Calculations on the a-Al2O3/FeSr interface with DFT-r2SCAN (remark: a learned potential made the glass; this method failed a lab check: effective work function on HfO₂) yield an effective work function of 3.29 eV.

With r2SCAN+rVV10, we obtain for Ni3P (110) with a Ni3Se2 (10-11) overlayer an interface separation energy of 1.69 J/m2, a closest atomic contact across the interface of 2.24 Å and a Φ(Ni3Se2) − Φ(Ni3P) of -0.266 eV.

With r2SCAN+rVV10 with HSE06 band edges, we obtain for CaPtF6 (01-12) deposited on CdTe (110) a VBO (CaPtF6 relative to CdTe) of -3.72 eV and a CBO (CaPtF6 relative to CdTe) of -0.365 eV.

With r2SCAN+rVV10 with HSE06 band edges, we obtain for GaP (111)B deposited on RbHoS2 (0001) (remark: 4f levels left out) a VBO (GaP relative to RbHoS2) of 0.962 eV and a CBO (GaP relative to RbHoS2) of 0.0189 eV.

Calculations on monolayer Bi2Te3 on Pt(111) with r2SCAN+rVV10 with HSE06 band edges (remark: this method failed a lab check: a barrier's change between two contacts, against spectra) yield a hole barrier height of 1.12 eV.

With r2SCAN+rVV10 with HSE06 band edges, we obtain for a Cu (100) contact on CaMg2Sb2 (0001), lattice match 3 (remark: this method failed a lab check: a barrier's change between two metals on one substrate) an electron barrier height of 0.575 eV and a hole barrier height of 0.599 eV.

Calculations on a Ti3AlC2 (0001) contact on MgTiO3 (01-12) with r2SCAN+rVV10 with HSE06 band edges (remark: this method failed a lab check: a barrier's change between two metals on one substrate) yield an electron barrier height of 0.654 eV and a hole barrier height of 4.61 eV.

With r2SCAN with HSE06 band edges, we obtain for the a-SiO2/Mg3W interface (remark: a learned potential made the glass; doubtful) a hole barrier height of 5.83 eV.